First-principles data

Compound & Space group & Theory & Volume per atom [Å3/atom] \\
\hline
Ta2Nb5 & I4/mmm & r2SCAN meta-GGA & 18.0 \\
RbSe2IO8 & C2/m & r2SCAN meta-GGA & 16.9 \\
Rb$_{2}$NaScBr$_{6}$ & I4/m, #87 & r2SCAN+rVV10 & 31.8 \\
Sc$_{2}$Fe$_{5}$SnB$_{2}$ & P4/mbm, #127 & r2SCAN meta-GGA & 12.9 \\